First-principles data

r2SCAN gives Te2SO7 in Pmn2_1 a high-frequency relative permittivity of 3.80.

r2SCAN predicts that LaAlN2 in Pna2_1 has a high-frequency relative permittivity of 6.32, a lowest zone-centre optical mode frequency of 13 1/cm, a highest zone-centre vibrational frequency including the LO shift of 784 1/cm and a mean infrared-active phonon frequency of 221 1/cm.

r2SCAN gives ReAlSi in I4mm a high-frequency relative permittivity of 16.64, a lowest zone-centre optical mode frequency of 263 1/cm and a highest zone-centre vibrational frequency including the LO shift of 482 1/cm.

r2SCAN+U predicts that CaNb2O6 in C2/m has a high-frequency relative permittivity of 3.96, a lowest zone-centre optical mode frequency of 144 1/cm, a highest zone-centre vibrational frequency including the LO shift of 898 1/cm, a birefringence in the static limit of 1.43 and a frequency of the softest polar mode of 160 1/cm.

r2SCAN gives Na4LiAgAl2F12 in R3 a high-frequency relative permittivity of 2.01, a lowest zone-centre optical mode frequency of 55 1/cm, a highest zone-centre vibrational frequency including the LO shift of 676 1/cm and a mean infrared-active phonon frequency of 104 1/cm.

r2SCAN gives Ba5B4O10F2 in C2/c a high-frequency relative permittivity of 2.93, a lowest zone-centre optical mode frequency of 47 1/cm, a highest zone-centre vibrational frequency including the LO shift of 1430 1/cm, a frequency of the softest polar mode of 56 1/cm and a birefringence in the static limit of 0.85.

Experimentally, AlN (P63mc) has an electronic permittivity of 4.6. r2SCAN predicts that AlN in I-43d has a high-frequency relative permittivity of 4.96, a lowest zone-centre optical mode frequency of 217 1/cm, a highest zone-centre vibrational frequency including the LO shift of 882 1/cm and a mean infrared-active phonon frequency of 371 1/cm.

r2SCANh gives In2Al3As5 in C2 a high-frequency relative permittivity of 8.98, a lowest zone-centre optical mode frequency of 77 1/cm and a highest zone-centre vibrational frequency including the LO shift of 381 1/cm.

HSE06, on the structure from r2SCAN+U predicts that Ti6O11 in P1 has a high-frequency relative permittivity of 6.63.

r2SCAN predicts that ScGaO3 in Pna21 has a high-frequency relative permittivity of 4.03, a lowest zone-centre optical mode frequency of 82 1/cm, a highest zone-centre vibrational frequency including the LO shift of 783 1/cm and a mean infrared-active phonon frequency of 238 1/cm.

r2SCAN predicts that Ba2WO5 in Cmc2_1 has a high-frequency relative permittivity of 3.61, a lowest zone-centre optical mode frequency of 24 1/cm, a highest zone-centre vibrational frequency including the LO shift of 924 1/cm and a mean infrared-active phonon frequency of 115 1/cm.

r2SCAN gives TlBiTe2 in R-3m a high-frequency relative permittivity of 23.26.

r2SCAN predicts that LaScO3 in R3c has a high-frequency relative permittivity of 4.65, a lowest zone-centre optical mode frequency of 50 1/cm, a highest zone-centre vibrational frequency including the LO shift of 693 1/cm and a mean infrared-active phonon frequency of 82 1/cm.

r2SCAN gives Ca2TeF2 in P-3m1 a high-frequency relative permittivity of 3.86, a lowest zone-centre optical mode frequency of 123 1/cm, a highest zone-centre vibrational frequency including the LO shift of 443 1/cm, a frequency of the softest polar mode of 123 1/cm and a birefringence in the static limit of 0.8.

r2SCANh predicts that Ga2Te in P42/ncm has a high-frequency relative permittivity of 11.53, a lowest zone-centre optical mode frequency of 53 1/cm and a highest zone-centre vibrational frequency including the LO shift of 304 1/cm.

PBEsol+U gives MnZrF6 in R-3 (remark: relaxed again into space group Fm-3m, with a volume 22% larger than its try's) a high-frequency relative permittivity of 2.15 and a min. optical phonon freq. of 20 1/cm.

HSE06 predicts that ScNb3O6 in R32 has a high-frequency relative permittivity of 8.62, a lowest zone-centre optical mode frequency of 225 1/cm and a highest zone-centre vibrational frequency including the LO shift of 743 1/cm.

r2SCAN gives KNaSn2Cl6 in R3 a high-frequency relative permittivity of 3.30.

HSEsol predicts that AuSi2AsP2 in Cmc2_1 has a high-frequency relative permittivity of 13.81, a lowest zone-centre optical mode frequency of 48 1/cm and a highest zone-centre vibrational frequency including the LO shift of 535 1/cm.

HSE06, on the structure from r2SCAN+U gives Be18Al3CrO24 in P-31m a high-frequency relative permittivity of 3.05.

r2SCAN gives AlO(OH) in R3m a high-frequency relative permittivity of 2.79, a lowest zone-centre optical mode frequency of 374 1/cm, a highest zone-centre vibrational frequency including the LO shift of 2951 1/cm and a mean infrared-active phonon frequency of 516 1/cm.

r2SCAN gives InSb2S4Cl in C2/m a high-frequency relative permittivity of 8.55.

HSE06, on the structure from r2SCAN+U gives YWO4 in Cmmm a high-frequency relative permittivity of 4.47.

HSE06 predicts that LuAlO3 in P63/mmc has a high-frequency relative permittivity of 3.43, a lowest zone-centre optical mode frequency of 84 1/cm and a highest zone-centre vibrational frequency including the LO shift of 858 1/cm.

r2SCANh gives GaSi4As in P2_12_12_1 a high-frequency relative permittivity of 10.89, a lowest zone-centre optical mode frequency of 57 1/cm and a highest zone-centre vibrational frequency including the LO shift of 492 1/cm.

r2SCAN predicts that Cs5Ta2Nb3O10F10 in I4/m has a high-frequency relative permittivity of 3.40, a lowest zone-centre optical mode frequency of -100 1/cm and a highest zone-centre vibrational frequency including the LO shift of 950 1/cm.

HSEsol gives Li2Zr3Pt2AuIn3 in I-4m2 a high-frequency relative permittivity of 16.61, a lowest zone-centre optical mode frequency of 76 1/cm and a highest zone-centre vibrational frequency including the LO shift of 395 1/cm.

r2SCAN+U gives NbVO5 in P2_1/c a high-frequency relative permittivity of 4.82, a lowest zone-centre optical mode frequency of 42 1/cm, a highest zone-centre vibrational frequency including the LO shift of 1044 1/cm, a frequency of the softest polar mode of 42 1/cm and a birefringence in the static limit of 3.62.

HSE06, on the structure from r2SCAN+U gives NbMoO4 in I4_1md a high-frequency relative permittivity of 6.92.

r2SCAN gives Li8Al6Ti6TaNb9O50 in P1 a high-frequency relative permittivity of 4.57, a min. optical phonon freq. of 13 1/cm, a highest zone-centre vibrational frequency including the LO shift of 1057 1/cm, a maximum principal-axis Born charge Z* for Nb of 9.59 e and a refractive index for light polarised along the slowest principal axis of 2.15.

HSE06+D3 gives zinc-blende GeSi a high-frequency relative permittivity of 12.07, a lowest zone-centre optical mode frequency of 436 1/cm and a highest zone-centre vibrational frequency including the LO shift of 436 1/cm.

r2SCAN predicts that LiLuF4 in P-42c has a high-frequency relative permittivity of 2.28, a lowest zone-centre optical mode frequency of 69 1/cm and a highest zone-centre vibrational frequency including the LO shift of 569 1/cm.